First-principles data

When ordered AlAs<sub>0.5</sub>Sb<sub>0.5</sub> in Pmm2 is calculated with LAK, the mean electron mass is 0.31 m_e.